crystal & symmetry & theory & formation energy [eV atom⁻¹] \\
\hline
TaWO5 & C2/c & r2SCAN+U & -2.63 \\
Cs2SeS & P21/c, No. 14 & r2SCAN+rVV10 & -1.13 \\
W3Al & Pm-3n, No. 223 & r²SCAN & -0.08 \\
LaHCl2 & P63/mmc, No. 194 & r2SCAN+rVV10 & -2.17 \\
Ti2Ta4Nb5 & P-1, No. 2 & r2SCAN+rVV10 & 0.02 \\
ScNi4Au & F-43m, No. 216 & r²SCAN & -0.38 \\
LaO(O2) & Cmcm, No. 63 & HSE06 & -2.10 \\
Hf3MoZn2 & Fd-3m & r²SCAN & 0.00 \\